Computed values

* tetragonal TiCrN2 in P4/mmm: MACE-MPA-0 (machine-learned potential) (remark: doubtful: the cell and its end members may not have kept one structure) enthalpy of mixing ΔH_mix from the Fm-3m end members TiN and CrN 5.821 meV per atom